| formula | system | theory | remark | quadrupole interaction constant C_Q of the ⁷¹Ga nucleus [MHz] |
|---|---|---|---|---|
| amorphous InGaZnO4 (cooled at 3 K/ps) | Ga atom (bonded to 4 O; 3.47 Å from the defect) at interstitial H (charge -1; as H on metal; nearest metals Zn at 1.7 Å, Zn at 1.9 Å, In at 2.2 Å, Ga at 2.7 Å and Ga at 3.1 Å) | LAK on r2SCAN geometries | such values missed their lab check; a learned potential made the glass; usually not the lowest form at this charge; includes a lasting rearrangement of the glass; the sign means little, as η is near 1 | -17.0 |